At the r2SCAN on r2SCAN+rVV10 geometries level, a Pca2_1 ZrO2 (100) slab in vacuum (6 cation layers) (polar c axis, coverage of 4 H2O per 26 Å² on each face) (remark: not checked against measurements) shows an energy measured from the monoclinic (P21/c) bulk and a reservoir of free H2O at 0 K of -204.7 meV per cation and a relative energy of the parent bulk polymorph, referenced to bulk monoclinic P21/c of 50.0 meV per cation. According to r2SCAN+rVV10, an isolated slab with 5 metal-atom layers built from bulk P42/nmc HfO2 in the (101) orientation (indices for (a, b, c) = (3.6, 3.6, 5.2) Å, 6 H2O(ads) per 45 Å² on each side) (remark: not checked against measurements) has an energy measured from the monoclinic (P21/c) bulk and a reservoir of free H2O at 0 K of -112.8 meV per cation and a relative energy of the parent bulk polymorph, referenced to bulk monoclinic P21/c of 127.8 meV per cation.